Calculated properties

Q: What does TASK give for Pt$_{2}$Al in Pmma (+3% biaxial strain in the (001) plane, other dimensions held)?
A: The near-Fermi-level density of states (DOS, window half-width ≈ 0.4 eV) is 0.240 states/eV per atom.

Q: What does MACE-MPA-0 (machine-learned potential) give for Zr4CN in Cmmm?
A: The minimum optical phonon frequency ω$_{min}$ at the Γ point (imaginary modes negative) is 45.09 cm^-1.

Task: estimate the MS2 result for Ba$_{2}$Pt$_{2}$Pd$_{2}$Sb$_{3}$ in I$\bar{4}$m2 (remark: doubtful: it includes the strain energy of another functional's geometry).
Answer: ΔE$_{f}$ -0.77 eV/atom

Task: estimate the r²SCAN result for IrCo$_{2}$PdGa$_{4}$ in C2/m (R-3m order).
Answer: near-Fermi-level density of states (DOS, window half-width ≈ 0.4 eV) 0.307 states/eV per atom, spin polarisation near the Fermi level 5.07 % and maximum local spin moment 1.266 μB

Task: estimate the SevenNet-0 (machine-learned potential) result for MnPd2Al4 in R-3m.
Answer: G$_{Hill}$ 37.64 GPa, Young's modulus (Voigt–Reuss–Hill average) 102.0 GPa, elastic stiffness coefficient c$_{11}$ 175.9 GPa, elastic stiffness coefficient c$_{12}$ 91.31 GPa, elastic stiffness coefficient c$_{13}$ 81.31 GPa and elastic stiffness coefficient c$_{33}$ 189.9 GPa

Q: What does GGA-PBEsol give for Cd6STe5 in C2/m?
A: The ΔE$_{f}$ is -0.28 eV/atom.

Task: estimate the r²SCAN result for ordered Cd$_{0.5}$Zn$_{0.5}$S in P$\bar{4}$m2 (+1.6% biaxial strain in the (110) plane).
Answer: calculated VBM–CBM gap 1.88 eV

Task: estimate the r²SCAN+D3(BJ) result for krypton in Fm$\bar{3}$m.
Answer: bulk modulus 3 GPa
Experimentally, Kr (fcc, Fm-3m) has a bulk modulus of 3.61 GPa (low temperature).

Q: What does r²SCAN give for NbV7B8 in C2 (+2% biaxial strain in the (001) plane)?
A: The lattice parameter along the a axis is 4.361 Å, the b-axis lattice constant is 16.61 Å, the unit cell dimension c is 4.250 Å, the crystal density is 5.782 g cm⁻³, the mean nearest-neighbour distance is 2.031 Å and the d$_{min}$(Nb–first shell) is 2.280 Å.

Task: estimate the r²SCAN result for YZnGa in Imm2.
Answer: ΔE$_{f}$ -0.65 eV/atom

Task: estimate the rev-vdW-DF2 result for VPtS$_{3}$Se in Pm.
Answer: net spin moment 0.16 Bohr magnetons per atom

Task: estimate the HSEsol result for CaCu$_{2}$In$_{2}$S$_{5}$ in P1.
Answer: calculated E$_{g}$^dir 1.216 eV

Q: What does GGA-PBEsol give for beta-lithium orthotantalate (-1% uniaxial strain along [100])?
A: The ΔE vs. the undeformed cell is 0.345 meV per atom and the tension-positive uniaxial stress is -0.961 GPa.

Q: What does PET-OMat-S (machine-learned potential) give for Y$_{3}$FeIn in Pm$\bar{3}$m (remark: without LO-TO splitting)?
A: The highest Γ-point phonon frequency is 167 cm^-1.

Task: estimate the rev-vdW-DF2 result for Sc$_{2}$CdGeO$_{5}$ in P3m1.
Answer: atomic volume 13.1 Å3/atom

Q: What does LDA give for AuAg$_{3}$ in Pmm2 (remark: doubtful: it includes the strain energy of another functional's geometry)?
A: The ΔE$_{f}$ is -0.02 eV/atom.

Q: What does LDA give for Y6In2CN in P4/mmm?
A: The near-Fermi-level density of states (DOS, window half-width ≈ 0.2 eV) is 0.339 states/eV per atom.

Task: estimate the MEAM (force field) result for Co$_{7}$Pd in P$\bar{6}$m2 (remark: without LO-TO splitting).
Answer: highest Γ-point phonon frequency 339 cm^-1

Q: What does mBEEF give for EuAgTeF in P4/nmm?
A: The maximum local spin moment is 6.762 μB.

Q: What does LDA give for ordered Zn$_{0.5}$Hg$_{0.5}$Se in P2$_{1}$/m (remark: without LO-TO splitting)?
A: The highest Γ-point phonon frequency is 255 cm^-1.

Q: What does MACE-MPA-0 (machine-learned potential) give for NaLiPb$_{2}$Cl$_{6}$ in R3?
A: The minimum optical phonon frequency ω$_{min}$ at the Γ point (imaginary modes negative) is 50.04 cm^-1.

Q: What does r²SCAN give for BaYPdNiO$_{5}$ in P4mm (at 7.5 GPa)?
A: The atomic volume is 12.2 Å3/atom.

Q: What does r²SCAN give for Ag2C3S3 in P-1?
A: The atomic volume is 17.4 Å3/atom.

Q: What does LDA give for NiAl$_{2}$Se$_{4}$ in C2/m (on the lattice of NiCo2Se4)?
A: The near-Fermi-level density of states (DOS, window half-width ≈ 0.2 eV) is 0.391 states/eV per atom.